| Compound | Symmetry | Functional | Result |
|---|---|---|---|
| Mg₂Si₅N₈ | Cc | r2SCAN | Δa/a_0 in percent at a ΔV/V_0 of 1% 0.31; percent change in lattice parameter b per 1% change in volume 0.34; per cent change in c-axis length for a unit-cell volume change of 1 per cent 0.33 |
| Er₂Be₂GeO₇ | P-42₁m | r2SCAN | Δa/a_0 in percent at a ΔV/V_0 of 1% 0.32; per cent change in c-axis length for a unit-cell volume change of 1 per cent 0.36 |
| orthorhombic triiron boride | - | r2SCAN | Δa/a_0 in percent at a ΔV/V_0 of 1% 0.36; percent change in lattice parameter b per 1% change in volume 0.31; per cent change in c-axis length for a unit-cell volume change of 1 per cent 0.33 |
| NiPS₃ (nickel phosphorus trisulfide) | C2/m | r2SCAN+rVV10 | Δa/a_0 in percent at a ΔV/V_0 of 1% 0.13; percent change in lattice parameter b per 1% change in volume 0.13; per cent change in c-axis length for a unit-cell volume change of 1 per cent 0.70 |
| NiTi₃S₆ | R-3 | r2SCAN | Δa/a_0 in percent at a ΔV/V_0 of 1% 0.29; per cent change in c-axis length for a unit-cell volume change of 1 per cent 0.43 |
| GaN (gallium nitride) | - | r2SCAN | Δa/a_0 in percent at a ΔV/V_0 of 1% 0.34; per cent change in c-axis length for a unit-cell volume change of 1 per cent 0.33 |
| Dy2Fe2Si2C | C2/m | r2SCAN | Δa/a_0 in percent at a ΔV/V_0 of 1% 0.38; percent change in lattice parameter b per 1% change in volume 0.24; per cent change in c-axis length for a unit-cell volume change of 1 per cent 0.37 |
| Ba₂YNbO₆ (BYNO) | I4/m | r2SCAN | Δa/a_0 in percent at a ΔV/V_0 of 1% 0.36; per cent change in c-axis length for a unit-cell volume change of 1 per cent 0.28 |
| Ge4SeS3 | P-1 | r2SCAN+rVV10 | Δa/a_0 in percent at a ΔV/V_0 of 1% 0.34; percent change in lattice parameter b per 1% change in volume 0.33; per cent change in c-axis length for a unit-cell volume change of 1 per cent 0.40 |
| Al₂GeO | I-42d | r2SCAN | Δa/a_0 in percent at a ΔV/V_0 of 1% 0.39; per cent change in c-axis length for a unit-cell volume change of 1 per cent 0.21 |
| Mg₂TeS | I-42d | r2SCAN+rVV10 | Δa/a_0 in percent at a ΔV/V_0 of 1% 0.34; per cent change in c-axis length for a unit-cell volume change of 1 per cent 0.32 |
| Sc3GeS2 | Immm | r2SCAN | Δa/a_0 in percent at a ΔV/V_0 of 1% 0.34; percent change in lattice parameter b per 1% change in volume 0.32; per cent change in c-axis length for a unit-cell volume change of 1 per cent 0.34 |
| 4H-BaRuO3 | P63/mmc | r2SCAN | Δa/a_0 in percent at a ΔV/V_0 of 1% 0.30; per cent change in c-axis length for a unit-cell volume change of 1 per cent 0.40 |
| hexagonal molybdenum ditelluride | - | r2SCAN+rVV10 | Δa/a_0 in percent at a ΔV/V_0 of 1% 0.16; per cent change in c-axis length for a unit-cell volume change of 1 per cent 0.68 |
| GaNbO₄ (gallium niobate) | C2/m | r2SCAN | Δa/a_0 in percent at a ΔV/V_0 of 1% 0.38; percent change in lattice parameter b per 1% change in volume 0.28; per cent change in c-axis length for a unit-cell volume change of 1 per cent 0.33 |
| CsLiCl₂ | P4/nmm | r2SCAN+rVV10 | Δa/a_0 in percent at a ΔV/V_0 of 1% 0.29; per cent change in c-axis length for a unit-cell volume change of 1 per cent 0.41 |